DFT results

r2SCAN gives the (01-12) surface of Co2Ir3 (R-3m) (ending in Ir over Co, Ir and Co) a local magnetic moment of the topmost Co atoms of 2.10 μ_B.

r2SCAN with HSE06 band edges predicts that Hf on Na's site in Na2HfSi2O7 (P-1) (site 2i at 0.26 0.15 0.51) (remark: further charges may be stable) has a (3+/2+) level relative to the valence band maximum of 4.25 eV, a (3+/2+) level's depth below the conduction band minimum of 2.23 eV, a (2+/+) level relative to the valence band maximum of 4.96 eV, a (2+/+) level's depth below the conduction band minimum of 1.51 eV, a (+/0) level relative to the valence band maximum of 5.50 eV and a (+/0) level's depth below the conduction band minimum of 0.97 eV.

r2SCAN+rVV10 predicts that Ag₂GeTe₃(100) surface (Cmc2₁) (top layer AgTe, then GeTe, from the bulk band edges) has an ionization energy of 4.91 eV.

HSE06 gives Na on Sr's site in tetragonal SrTiO3 (I4/mcm) (remark: sensitive to the host's soft mode; the perfect host can distort, which the reference lacks) a total magnetisation (charge state -1) of 0 μ_B.

r2SCAN with HSE06 band edges predicts that fluorine on the oxygen site (FO) in SnHfO₄ (Cmmm) (Wyckoff position 4h (0.2, 0, 0.5)) (remark: further charges may be stable) has a N_unpaired (q = +1) of 0.00 and a N_unpaired (q = 0) of 1.

r2SCAN predicts that the (001) face of ScAsO₄ (scandium orthoarsenate) (Cmcm) (top layer half a plane of Sc, then O, from the bulk band edges) has a conduction band minimum below the vacuum level of 2.46 eV.

r2SCAN gives ordered Ba₀.₅Ca₀.₅AuIn(101̄0) surface (P3̄m1) (top layer half a plane of BaCa, then AuIn) a workfunction of 2.78 eV.

r2SCAN with HSE06 band edges gives vanadium on the germanium site in Ag₂GeS₃ (Cmc2₁) (under the most favorable growth conditions for the defect) a formation energy (charge +1, Fermi level at VBM) of -0.16 eV, a formation energy (charge 0, Fermi level at VBM) of 0.34 eV and a formation energy (charge -1, Fermi level at VBM) of 1.71 eV.